* 4H-SiC (P63mc), Ta on C's site, 4H polytype, quasi-cubic (k) C site, charge +1, Ta relaxed off the site: r2SCAN distance of the tantalum atom from its nominal lattice position 0.95 Å